Computed values

AgInSe2 (space group R3m)
functional: r2SCAN+rVV10
real part of the dielectric function at 633 nm: 7.7
absorptive part ε2 of the complex permittivity for 633 nm light: 3.8

Ti2AlSn (space group No. 119)
functional: r2SCAN
real part of the dielectric function at 633 nm: 2.1
absorptive part ε2 of the complex permittivity for 633 nm light: 20

Y5Pt2Sb (space group I4/mcm)
functional: r2SCAN
real part of the dielectric function at 633 nm: -2.8
absorptive part ε2 of the complex permittivity for 633 nm light: 13

Hf4GaBi (space group I422)
functional: r2SCAN
real part of the dielectric function at 633 nm: 6.2
absorptive part ε2 of the complex permittivity for 633 nm light: 16

Sc3Ni2Si3 (space group No. 63)
functional: r2SCAN
real part of the dielectric function at 633 nm: 3.6
absorptive part ε2 of the complex permittivity for 633 nm light: 17

YPdSn2 (space group P4/nmm)
functional: r2SCAN
real part of the dielectric function at 633 nm: 4.8
absorptive part ε2 of the complex permittivity for 633 nm light: 19

Co3PdAl4 (space group No. 123)
functional: r2SCAN
real part of the dielectric function at 633 nm: 0.81
absorptive part ε2 of the complex permittivity for 633 nm light: 13

MgRh2CuB (space group No. 123)
functional: r2SCAN
real part of the dielectric function at 633 nm: -0.49
absorptive part ε2 of the complex permittivity for 633 nm light: 16

ScTi3Ga3 (space group No. 176)
functional: r2SCAN
real part of the dielectric function at 633 nm: 4.7
absorptive part ε2 of the complex permittivity for 633 nm light: 23

Ta7B4C4 (space group No. 71)
functional: r2SCAN
real part of the dielectric function at 633 nm: 12
absorptive part ε2 of the complex permittivity for 633 nm light: 31

Sr2PtAl (space group No. 160)
functional: r2SCAN+rVV10
real part of the dielectric function at 633 nm: -6.0
absorptive part ε2 of the complex permittivity for 633 nm light: 7.1

CaMgCu10 (space group No. 47)
functional: r2SCAN
real part of the dielectric function at 633 nm: -13
absorptive part ε2 of the complex permittivity for 633 nm light: 10

Ru3PtAl4 (space group No. 166)
functional: r2SCAN
real part of the dielectric function at 633 nm: 4.8
absorptive part ε2 of the complex permittivity for 633 nm light: 8.7

La3Cu3Ga (space group No. 63)
functional: r2SCAN
real part of the dielectric function at 633 nm: -8.5
absorptive part ε2 of the complex permittivity for 633 nm light: 19

La2YSn (space group No. 123)
functional: r2SCAN
real part of the dielectric function at 633 nm: -6.3
absorptive part ε2 of the complex permittivity for 633 nm light: 20

Ca2Ag2Ga3 (space group No. 12)
functional: r2SCAN
real part of the dielectric function at 633 nm: -8.9
absorptive part ε2 of the complex permittivity for 633 nm light: 19

Ba4LaS5 (space group No. 87)
functional: r2SCAN+rVV10
real part of the dielectric function at 633 nm: 2.9
absorptive part ε2 of the complex permittivity for 633 nm light: 0.24

Ba2SnBiP (space group No. 11)
functional: r2SCAN+rVV10
real part of the dielectric function at 633 nm: 12
absorptive part ε2 of the complex permittivity for 633 nm light: 9.6

Nb4BBi2 (space group No. 87)
functional: r2SCAN
real part of the dielectric function at 633 nm: 5.7
absorptive part ε2 of the complex permittivity for 633 nm light: 29

Sc2AuAl (space group No. 38)
functional: r2SCAN
real part of the dielectric function at 633 nm: -2.6
absorptive part ε2 of the complex permittivity for 633 nm light: 13

Ca2CuAu3Sn4 (space group No. 115)
functional: r2SCAN
real part of the dielectric function at 633 nm: -1.2
absorptive part ε2 of the complex permittivity for 633 nm light: 10

MgPt5Ag2 (space group No. 139)
functional: r2SCAN
real part of the dielectric function at 633 nm: -12
absorptive part ε2 of the complex permittivity for 633 nm light: 26

Y2Pd3Si2 (space group No. 12)
functional: r2SCAN
real part of the dielectric function at 633 nm: 0.60
absorptive part ε2 of the complex permittivity for 633 nm light: 16

YbGa2H2 (space group No. 164)
functional: r2SCAN
real part of the dielectric function at 633 nm: 13
absorptive part ε2 of the complex permittivity for 633 nm light: 14

FePt6Au (space group No. 123)
functional: r2SCAN
real part of the dielectric function at 633 nm: -18
absorptive part ε2 of the complex permittivity for 633 nm light: 28

Ti4C3S (space group No. 194)
functional: r2SCAN
real part of the dielectric function at 633 nm: 1.4
absorptive part ε2 of the complex permittivity for 633 nm light: 15

SrCaLa2Te4 (space group No. 10)
functional: r2SCAN+rVV10
real part of the dielectric function at 633 nm: 3.1
absorptive part ε2 of the complex permittivity for 633 nm light: 2.1

Y5ScCu6 (space group Immm)
functional: r2SCAN
real part of the dielectric function at 633 nm: -2.8
absorptive part ε2 of the complex permittivity for 633 nm light: 6.4

Ta3VMo8 (space group Immm)
functional: r2SCAN
real part of the dielectric function at 633 nm: 0.41
absorptive part ε2 of the complex permittivity for 633 nm light: 26

Heusler ScNi2In
functional: r2SCAN
real part of the dielectric function at 633 nm: -3.2
absorptive part ε2 of the complex permittivity for 633 nm light: 14

CaFe3Si2 (space group No. 191)
functional: r2SCAN
real part of the dielectric function at 633 nm: -2.1
absorptive part ε2 of the complex permittivity for 633 nm light: 20

ScAu3Al (space group No. 12)
functional: r2SCAN
real part of the dielectric function at 633 nm: -1.8
absorptive part ε2 of the complex permittivity for 633 nm light: 24